Simulation summary

SevenNet-0 (machine-learned potential) predicts that hexagonal YPdAs (No. 186) has a GH of 25.25 GPa, a Hill-averaged Young's modulus of 69.13 GPa, a C11 of 159.7 GPa, a C12 of 116.8 GPa, a C13 of 65.50 GPa and a C33 of 78.59 GPa. EAM (force field) predicts that monoclinic Ni4Au2Cu3 (No. 12) has a GH of 38.11 GPa, a Hill-averaged Young's modulus of 102.8 GPa, a highest phonon frequency at q = 0 for the cell used in the calculation of 242.3 cm^-1, a Poisson's ratio (Voigt–Reuss–Hill average) of 0.349, a polycrystalline longitudinal sound velocity of 3.686 km/s and a polycrystalline transverse sound velocity of 1.774 km/s. MACE-MPA-0 (machine-learned potential) gives monoclinic Sn2HgO2Cl2 (No. 12) a GH of 8.09 GPa, a Hill-averaged Young's modulus of 21.18 GPa, a highest phonon frequency at q = 0 for the cell used in the calculation of 455.9 cm^-1, a Poisson's ratio (Voigt–Reuss–Hill average) of 0.310, a polycrystalline longitudinal sound velocity of 2.308 km/s and a polycrystalline transverse sound velocity of 1.211 km/s. PET-OMat-S (machine-learned potential) gives triclinic ordered Sn0.5Si1.5GePbC2 (No. 1) a GH of 34.82 GPa, a Hill-averaged Young's modulus of 91.72 GPa, a highest phonon frequency at q = 0 for the cell used in the calculation of 844.5 cm^-1, a Sn3Si3C4Ge2–Pb3Si3C4Ge2 mixing energy (Cm endmembers as reference) of -12.94 meV atom⁻¹, a Poisson's ratio (Voigt–Reuss–Hill average) of 0.317 and a polycrystalline longitudinal sound velocity of 4.533 km/s. EAM (force field) gives rhombohedral Ag6Al (No. 148) a GH of 29.95 GPa, a Hill-averaged Young's modulus of 81.62 GPa, a C11 of 149.6 GPa, a C12 of 78.75 GPa, a C13 of 69.13 GPa and a C33 of 158.6 GPa. MACE-MPA-0 (machine-learned potential) gives monoclinic CsHSe (No. 11) a GH of 5.59 GPa, a Hill-averaged Young's modulus of 14.56 GPa, a Poisson's ratio (Voigt–Reuss–Hill average) of 0.302, a polycrystalline longitudinal sound velocity of 2.348 km/s, a polycrystalline transverse sound velocity of 1.249 km/s and a Debye temperature from elastic constants of 129.7 K. DFT-HSE06 predicts that rhombohedral Cs5AuAs2 (No. 166) has a GH of 5.91 GPa, a Hill-averaged Young's modulus of 15.76 GPa, a C11 of 26.62 GPa, a C12 of 13.87 GPa, a C13 of 5.73 GPa and a C33 of 37.62 GPa. DFT-r2SCAN gives orthorhombic Ti3SiO8 (No. 71) a GH of 132.3 GPa, a Hill-averaged Young's modulus of 337.1 GPa, a Poisson's ratio (Voigt–Reuss–Hill average) of 0.274, a polycrystalline longitudinal sound velocity of 9.997 km/s, a polycrystalline transverse sound velocity of 5.581 km/s and a Debye temperature from elastic constants of 865.6 K. DFT-PBEsol predicts that YScIn2N4 (C2/m) has a GH of 108.1 GPa, a Hill-averaged Young's modulus of 270.6 GPa and a Poisson's ratio (Voigt–Reuss–Hill average) of 0.252. DFT-PBEsol predicts that Sc5In3N8 (P4mm) has a GH of 131.1 GPa, a Hill-averaged Young's modulus of 322.3 GPa, a C11 of 394.5 GPa, a C12 of 84.25 GPa and a C13 of 124.8 GPa. DFT-PBEsol gives monoclinic Cu2Ge3O8 (No. 12) (remark: not the ground state) a GH of 72.55 GPa, a Hill-averaged Young's modulus of 187.6 GPa, a largest local magnetic moment (spin contribution) of 0.626 μ_B, a Poisson's ratio (Voigt–Reuss–Hill average) of 0.293, a polycrystalline longitudinal sound velocity of 6.518 km/s and a polycrystalline transverse sound velocity of 3.527 km/s. SevenNet-l3i5 (machine-learned potential) gives hexagonal Zr4ZnGaC2 (No. 187) a GH of 60.57 GPa, a Hill-averaged Young's modulus of 155.7 GPa, a C11 of 199.7 GPa, a C12 of 83.78 GPa, a C13 of 88.22 GPa and a C33 of 168.0 GPa. DFT-PBEsol predicts that CsKCdPb (Ama2) has a GH of 5.50 GPa, a Hill-averaged Young's modulus of 14.37 GPa and a Poisson's ratio (Voigt–Reuss–Hill average) of 0.305. MACE-MPA-0 (machine-learned potential) predicts that cubic Sc6Sn2N (No. 225) has a GH of 39.15 GPa, a Hill-averaged Young's modulus of 101.5 GPa, a C11 of 114.0 GPa, a C12 of 67.98 GPa, a C44 of 55.89 GPa and a Poisson's ratio (Voigt–Reuss–Hill average) of 0.297. PET-OMat-S (machine-learned potential) predicts that triclinic Pd8CdGa3 (No. 1) has a GH of 31.31 GPa, a Hill-averaged Young's modulus of 86.84 GPa, a highest phonon frequency at q = 0 for the cell used in the calculation of 210.3 cm^-1, a Pd2Cd–Pd2Ga mixing energy (C2/m endmembers as reference) of -0.865 meV atom⁻¹, a Poisson's ratio (Voigt–Reuss–Hill average) of 0.387 and a polycrystalline longitudinal sound velocity of 4.040 km/s. EAM (force field) predicts that tetragonal TaPt4 (No. 87) has a GH of 26.88 GPa, a Hill-averaged Young's modulus of 77.26 GPa, a C11 of 263.1 GPa, a C12 of 200.5 GPa, a C13 of 206.6 GPa and a C33 of 198.4 GPa. DFT-PBEsol gives trigonal Au3Ag2In4 (No. 156) a GH of 11.22 GPa, a Hill-averaged Young's modulus of 32.23 GPa, a C11 of 98.14 GPa, a C12 of 83.15 GPa, a C13 of 69.87 GPa and a C33 of 111.6 GPa. DFT-PBEsol gives Zn2AlGa3Se4S4 (P222) a GH of 30.12 GPa, a Hill-averaged Young's modulus of 75.84 GPa, a highest phonon frequency at q = 0 for the cell used in the calculation of 438.5 cm^-1, a ZnGa2Se2S2–ZnAl2Se2S2 mixing energy (P-42m endmembers as reference) of -8.770 meV atom⁻¹, a Poisson's ratio (Voigt–Reuss–Hill average) of 0.259 and a polycrystalline longitudinal sound velocity of 4.574 km/s. MACE-MPA-0 (machine-learned potential) gives cubic SnP2 (No. 205) a GH of 35.85 GPa, a Hill-averaged Young's modulus of 88.97 GPa, a C11 of 112.9 GPa, a C12 of 29.36 GPa, a C44 of 32.37 GPa and a highest phonon frequency at q = 0 for the cell used in the calculation of 432.0 cm^-1. MACE-MPA-0 (machine-learned potential) predicts that Cu2Ni5 (C2/m) has a GH of 77.12 GPa, a Hill-averaged Young's modulus of 201.7 GPa, a highest phonon frequency at q = 0 for the cell used in the calculation of 249.0 cm^-1, a Poisson's ratio (Voigt–Reuss–Hill average) of 0.308, a polycrystalline longitudinal sound velocity of 5.583 km/s and a polycrystalline transverse sound velocity of 2.942 km/s. MACE-MPA-0 (machine-learned potential) predicts that monoclinic Pd2Au3In2 (No. 12) has a GH of 19.35 GPa, a Hill-averaged Young's modulus of 54.70 GPa, a Poisson's ratio (Voigt–Reuss–Hill average) of 0.413, a polycrystalline longitudinal sound velocity of 3.119 km/s, a polycrystalline transverse sound velocity of 1.198 km/s and a Debye temperature from elastic constants of 153.8 K. DFT-PBEsol predicts that Pb6Se5Te (P-3m1) has a GH of 29.51 GPa, a Hill-averaged Young's modulus of 74.41 GPa, a C11 of 89.60 GPa, a C12 of 25.57 GPa and a C13 of 40.62 GPa. PET-OMat-S (machine-learned potential) predicts that Ca4Ag3AuPb8 (I-42m) has a GH of 12.53 GPa, a Hill-averaged Young's modulus of 33.99 GPa, a highest phonon frequency at q = 0 for the cell used in the calculation of 160.9 cm^-1, a CaAgPb2–CaAuPb2 mixing energy (P4/nmm endmembers as reference) of -0.554 meV atom⁻¹, a Poisson's ratio (Voigt–Reuss–Hill average) of 0.356 and a polycrystalline longitudinal sound velocity of 2.509 km/s. SevenNet-l3i5 (machine-learned potential) gives SrCa3Au2O4Cl2 (Pm) a GH of 18.23 GPa, a Hill-averaged Young's modulus of 49.49 GPa, a highest phonon frequency at q = 0 for the cell used in the calculation of 528.8 cm^-1, a Ca2AuO2Cl–Sr2AuO2Cl mixing energy (R-3m endmembers as reference) of 7.570 meV atom⁻¹, a Poisson's ratio (Voigt–Reuss–Hill average) of 0.357 and a polycrystalline longitudinal sound velocity of 4.035 km/s.